DFT results

isolated Mg adatom on H-passivated Si(111) with one H per top-layer Si atom
functional: PBEsol
remark: the same calculation in r2SCAN+rVV10 missed its lab check on barriers
hopping diffusion barrier in the easiest direction: 0.028 eV

antimony adatom on rhodium (110)
functional: r2SCAN+rVV10
remark: this method missed its lab check on barriers; the slab's magnetism may be an artefact
hopping diffusion barrier in the easiest direction: 0.548 eV
hopping diffusion barrier in the second easiest direction: 1.439 eV
barrier for exchange with a surface atom: 1.074 eV

individual Mn adatom on Cu(111) at +1.5% (tensile) in-plane biaxial strain
functional: PBEsol
remark: not checked against measurements
hopping diffusion barrier in the easiest direction: 0.032 eV

N/1T-ZrS2 monolayer (single adatom)
functional: PBEsol
remark: the same calculation in r2SCAN+rVV10 missed its lab check on barriers; the adatom is metastable, as it's lower once it enters or rearranges the surface; it may sink or react before it hops
hopping diffusion barrier in the easiest direction: 1.266 eV

a single Co adatom on two layers of pseudomorphic Pt on Ir(111)
functional: PBEsol
remark: not checked against measurements; the added element's arrangement is assumed
hopping diffusion barrier in the easiest direction: 0.189 eV

sulfur adatom on titanium (0001)
functional: RPBE
remark: the same calculation in r2SCAN+rVV10 missed its lab check on barriers
hopping diffusion barrier in the easiest direction: 0.165 eV

a single Al adatom on Al(111) with Pb in a quarter of its top layer
functional: PBEsol
remark: not checked against measurements; the adatom is metastable, as it's lower once it enters or rearranges the surface; the added element's arrangement is assumed
hopping diffusion barrier in the easiest direction: 0.606 eV
barrier for exchange with a surface atom: 0.575 eV

silver adatom on zirconium (0001)
functional: PBEsol
remark: the same calculation in r2SCAN+rVV10 missed its lab check on barriers
hopping diffusion barrier in the easiest direction: 0.051 eV